Calculations on BH₃* dissociating to BH₂* + H* on Ru(0001) at 3.1 Me-amd/nm² (1.59 nm² cell, Me-amd: N,N'-dimethylacetamidinate) with harmonic transition-state theory on rev-vdW-DF2 (remark: this method missed its lab check on clean surfaces' barriers; any barrier to entering the layer is left out) yield a log10 of the reactive sticking probability at 300 °C, assuming no blocking by the layer of 0.0.

With harmonic transition-state theory on rev-vdW-DF2, we obtain for the reaction MoCp(CO)2(NO)* → Mo(CO)2(NO)* + (Cp)* on Mo(110) precovered with 6.8 O per nm² (1.75 nm² cell) (remark: this method missed its lab check on clean surfaces' barriers; DFT didn't follow the whole path; the saddle is mainly another motion than the bond's breaking; may be too fast, as any rise to the separated fragments isn't counted) a log10 of the reactive sticking probability at 300 °C, assuming no blocking by the layer of 0.0.